Compound  Space group  Functional  Density of states within about 0.4 eV of the Fermi level [states/eV per atom]  Largest spin moment on one atom [μB]  Largest orbital moment on one atom, in size [μB]
vanadium zirconium sulfide VZr2S6  No. 162  PBEsol+SOC  0.444  1.019  0.028